DFT results

| formula | symmetry | theory | result |
|---|---|---|---|
| Y4PSe2S | P2/m | r2SCAN | bulk modulus 86 GPa |
| ScRu4ZnGa2 | P4/mmm | r2SCAN | magnetization M 0.24 μB/atom |